Simulation summary

## non-crystalline InGaZnO4, O atom (bonded to 1 In, 1 Ga and 1 Zn; 3.30 Å from the defect) at interstitial H (charge -1; as H on metal; nearest metals Zn at 1.7 Å, Zn at 1.7 Å, Zn at 2.6 Å, Zn at 2.8 Å and Zn at 3.3 Å)
LAK on r2SCAN geometries results
remark: such values missed their lab check; a learned potential made the glass; usually not the lowest form at this charge; includes a lasting rearrangement of the glass
nuclear quadrupole coupling constant C_Q of ¹⁷O: 4.70 MHz